Computed values

compound & symmetry & method & lowest optical-branch frequency at the BZ center (negative for an imaginary mode) [1/cm] \\
\hline
hexagonal Zr2Sn intermetallic & P6_3/mmc, hexagonal & DFT (PBEsol) & 69.75 \\
tetragonal HfPd2Ag intermetallic & P4/mmm, tetragonal & DFT (PBEsol) & 101.2 \\
BaSn2Te3 & Pmc21 & DFT (PBEsol) & 29.07 \\
In2Ga2N3As & P3m1 & DFT (PBEsol) & 46.57 \\